Simulation summary

[r2SCAN meta-GGA] D019 Ni3Al: unscreened Drude plasma frequency ħω_p = 2.85 eV, lowest plasmon frequency = 17.02 eV, plasmonic FOM (−Re ε/Im ε) at 633 nm = 0.55, solar absorptivity of the opaque material = 33 %, luminous transmittance of a 10 nm thick film = 23 %, average imaginary part of the interband relative permittivity (800–2500 nm) = 59
[r2SCAN meta-GGA] Er4Ir7Ge6 (space group Im-3m): unscreened Drude plasma frequency ħω_p = 2.58 eV, lowest plasmon frequency = 17.78 eV, solar absorptivity of the opaque material = 54 %, luminous transmittance of a 10 nm thick film = 19 %, average imaginary part of the interband relative permittivity (800–2500 nm) = 11
[r2SCAN meta-GGA] Ca2Sn3 (space group Cmce): unscreened Drude plasma frequency ħω_p = 4.29 eV, minimum unscreened plasma energy over polarizations = 2.23 eV, lowest plasmon frequency = 11.99 eV, plasmonic FOM (−Re ε/Im ε) at 633 nm = 0.05, solar absorptivity of the opaque material = 42 %, luminous transmittance of a 10 nm thick film = 27 %
[r2SCAN meta-GGA] Sc2Ir2Ga (space group Immm): unscreened Drude plasma frequency ħω_p = 3.87 eV, minimum unscreened plasma energy over polarizations = 2.94 eV, lowest plasmon frequency = 12.28 eV, solar absorptivity of the opaque material = 48 %, luminous transmittance of a 10 nm thick film = 35 %, bandwidth of hyperbolic dispersion = 0.00 eV
[r2SCAN meta-GGA] ordered W0.0625Mo0.9375 (space group Cmmm): unscreened Drude plasma frequency ħω_p = 8.20 eV, lowest plasmon frequency = 11.13 eV, solar absorptivity of the opaque material = 34 %, luminous transmittance of a 10 nm thick film = 13 %, bandwidth of hyperbolic dispersion = 0.00 eV, average imaginary part of the interband relative permittivity (800–2500 nm) = 19
[r2SCAN meta-GGA] LaMgPdGe2 (space group I-4m2): unscreened Drude plasma frequency ħω_p = 3.86 eV, minimum unscreened plasma energy over polarizations = 3.48 eV, lowest plasmon frequency = 14.63 eV, onset of interband transitions = 0.35 eV, solar absorptivity of the opaque material = 49 %, luminous transmittance of a 10 nm thick film = 28 %
[r2SCAN meta-GGA] MgCuIn2 (space group Cmcm): unscreened Drude plasma frequency ħω_p = 6.36 eV, minimum unscreened plasma energy over polarizations = 5.39 eV, lowest plasmon frequency = 11.95 eV, plasmonic FOM (−Re ε/Im ε) at 633 nm = 0.50, solar absorptivity of the opaque material = 26 %, luminous transmittance of a 10 nm thick film = 12 %
[r2SCAN meta-GGA] Sc5TiAs6 (space group C2/m): unscreened Drude plasma frequency ħω_p = 3.19 eV, minimum unscreened plasma energy over polarizations = 3.06 eV, lowest plasmon frequency = 17.66 eV, solar absorptivity of the opaque material = 57 %, luminous transmittance of a 10 nm thick film = 29 %, bandwidth of hyperbolic dispersion = 0.00 eV
[r2SCAN meta-GGA] Sr2PdPtN (space group P4/mmm): unscreened Drude plasma frequency ħω_p = 3.94 eV, minimum unscreened plasma energy over polarizations = 1.62 eV, lowest plasmon frequency = 10.95 eV, solar absorptivity of the opaque material = 48 %, luminous transmittance of a 10 nm thick film = 34 %, bandwidth of hyperbolic dispersion = 0.55 eV
[r2SCAN meta-GGA] Sc3MgAl12 (space group P4/mmm): unscreened Drude plasma frequency ħω_p = 5.35 eV, minimum unscreened plasma energy over polarizations = 4.59 eV, lowest plasmon frequency = 15.38 eV, solar absorptivity of the opaque material = 34 %, luminous transmittance of a 10 nm thick film = 10 %, bandwidth of hyperbolic dispersion = 0.00 eV
[r2SCAN meta-GGA] Ni4CBi2 (space group I4/mmm): unscreened Drude plasma frequency ħω_p = 4.80 eV, minimum unscreened plasma energy over polarizations = 4.38 eV, lowest plasmon frequency = 16.98 eV, solar absorptivity of the opaque material = 39 %, luminous transmittance of a 10 nm thick film = 17 %, bandwidth of hyperbolic dispersion = 0.00 eV
[r2SCAN meta-GGA] In8GaBi2 (space group C2/m): unscreened Drude plasma frequency ħω_p = 5.23 eV, minimum unscreened plasma energy over polarizations = 4.60 eV, lowest plasmon frequency = 11.26 eV, plasmonic FOM (−Re ε/Im ε) at 633 nm = 1.1, solar absorptivity of the opaque material = 19 %, luminous transmittance of a 10 nm thick film = 14 %
[r2SCAN meta-GGA] Ni5Pt (space group P-62m): unscreened Drude plasma frequency ħω_p = 5.72 eV, minimum unscreened plasma energy over polarizations = 5.58 eV, plasmonic FOM (−Re ε/Im ε) at 633 nm = 0.70, solar absorptivity of the opaque material = 27 %, luminous transmittance of a 10 nm thick film = 19 %, bandwidth of hyperbolic dispersion = 0.00 eV
[r2SCAN meta-GGA] Ti4Pd4Zn (space group I4/mmm): unscreened Drude plasma frequency ħω_p = 2.67 eV, minimum unscreened plasma energy over polarizations = 2.46 eV, lowest plasmon frequency = 11.07 eV, solar absorptivity of the opaque material = 42 %, luminous transmittance of a 10 nm thick film = 20 %, bandwidth of hyperbolic dispersion = 0.00 eV
[r2SCAN meta-GGA] Fe (space group Fd-3m): unscreened Drude plasma frequency ħω_p = 5.29 eV, lowest plasmon frequency = 9.18 eV, plasmonic FOM (−Re ε/Im ε) at 633 nm = 0.29, solar absorptivity of the opaque material = 39 %, luminous transmittance of a 10 nm thick film = 25 %, average imaginary part of the interband relative permittivity (800–2500 nm) = 29; vs observed: Fe (Im-3m): plasma energy = 4.1 eV
[r2SCAN+rVV10] BaRhBiSb (space group Cmcm): unscreened Drude plasma frequency ħω_p = 3.10 eV, minimum unscreened plasma energy over polarizations = 2.07 eV, lowest plasmon frequency = 11.61 eV, plasmonic FOM (−Re ε/Im ε) at 633 nm = 0.08, solar absorptivity of the opaque material = 48 %, luminous transmittance of a 10 nm thick film = 36 %
[r2SCAN meta-GGA] Ti4InGe7 (space group I-4m2): unscreened Drude plasma frequency ħω_p = 2.31 eV, minimum unscreened plasma energy over polarizations = 1.42 eV, lowest plasmon frequency = 17.47 eV, solar absorptivity of the opaque material = 43 %, luminous transmittance of a 10 nm thick film = 15 %, bandwidth of hyperbolic dispersion = 0.00 eV
[r2SCAN meta-GGA] ScRh4PdGa2 (space group P4/mmm): unscreened Drude plasma frequency ħω_p = 2.83 eV, minimum unscreened plasma energy over polarizations = 2.22 eV, lowest plasmon frequency = 13.47 eV, solar absorptivity of the opaque material = 43 %, luminous transmittance of a 10 nm thick film = 20 %, bandwidth of hyperbolic dispersion = 0.00 eV
[r2SCAN meta-GGA] Pd2Au2Zn7 (space group C2/m): unscreened Drude plasma frequency ħω_p = 6.35 eV, minimum unscreened plasma energy over polarizations = 5.36 eV, plasmonic FOM (−Re ε/Im ε) at 633 nm = 1.0, solar absorptivity of the opaque material = 26 %, luminous transmittance of a 10 nm thick film = 27 %, bandwidth of hyperbolic dispersion = 0.00 eV
[r2SCAN meta-GGA] Tc3Pt (space group P6_3/mmc): unscreened Drude plasma frequency ħω_p = 5.45 eV, minimum unscreened plasma energy over polarizations = 5.00 eV, lowest plasmon frequency = 19.23 eV, solar absorptivity of the opaque material = 35 %, luminous transmittance of a 10 nm thick film = 7 %, bandwidth of hyperbolic dispersion = 0.00 eV
[r2SCAN meta-GGA] hexagonal BaVSe3 (space group P63/mmc): unscreened Drude plasma frequency ħω_p = 1.62 eV, lowest plasmon frequency = 14.75 eV, solar absorptivity of the opaque material = 69 %, luminous transmittance of a 10 nm thick film = 60 %, bandwidth of hyperbolic dispersion = 0.00 eV, average imaginary part of the interband relative permittivity (800–2500 nm) = 8.4
[r2SCAN meta-GGA] LaNi4Sn12 (space group Im-3): unscreened Drude plasma frequency ħω_p = 3.45 eV, lowest plasmon frequency = 14.16 eV, plasmonic FOM (−Re ε/Im ε) at 633 nm = 0.19, solar absorptivity of the opaque material = 33 %, luminous transmittance of a 10 nm thick film = 13 %, average imaginary part of the interband relative permittivity (800–2500 nm) = 55
[r2SCAN meta-GGA] V3Mn (space group R-3m): unscreened Drude plasma frequency ħω_p = 3.78 eV, lowest plasmon frequency = 10.48 eV, solar absorptivity of the opaque material = 37 %, luminous transmittance of a 10 nm thick film = 14 %, bandwidth of hyperbolic dispersion = 0.00 eV, average imaginary part of the interband relative permittivity (800–2500 nm) = 54
[r2SCAN meta-GGA] CuAuSn (space group I4/mmm): unscreened Drude plasma frequency ħω_p = 7.36 eV, minimum unscreened plasma energy over polarizations = 5.82 eV, lowest plasmon frequency = 13.60 eV, plasmonic FOM (−Re ε/Im ε) at 633 nm = 1.3, solar absorptivity of the opaque material = 22 %, luminous transmittance of a 10 nm thick film = 23 %